Within r2SCANh, In2CuAsSe2 (I-4m2) is found to have a ΔH_f of -0.5 eV atom⁻¹.